Computed values

the reaction CCCC* → 2 C2* on Ru(10-15) by RPBE//rev-vdW-DF2 (remark: not checked against measurements) => reaction energy with each species adsorbed separately -1.15 eV
the reaction Mo(CH2CHCH2)Cp(CO)2* + O* → Mo(CH2CCH2)Cp(CO)2* + OH* on Mo(321) by rev-vdW-DF2 (remark: this method puts whole depositions too far uphill) => reaction energy with each species adsorbed separately 0.28 eV